Crystal  Space group  Case  Method  Remark  Result
SrO-ended tetragonal SrTiO3(001) after HF adsorption at 7.4 per nm² on the bare surface  -  surface unit cell of 1.21 nm²  r2SCAN+rVV10  a rebuilt layer, which a real surface needn't reach; from a provisional projection  mean ICOHP of the intact back bonds to Sr before the modification (lifted surface O bonded to 2 H of the added atoms) -0.74 eV; mean ICOHP of the intact back bonds to Sr after the modification (lifted surface O bonded to 2 H of the added atoms) -0.74 eV
monoclinic hafnium dioxide  P21/c, #14  vacancy-W pair (V_O–W_Hf), O site in a shell of 4 Hf, mean radius 2.20 Å, charge states +2 and +1 with net moments of 2 μB and 1 μB respectively, the +2 state being metastable  DFT-r2SCAN  the host also self-traps holes; such energies were too low in their lab check  vertical emission energy if radiative (hole capture at charge +1) 1.30 eV; vertical photoionization energy (hole release from charge +2) 3.30 eV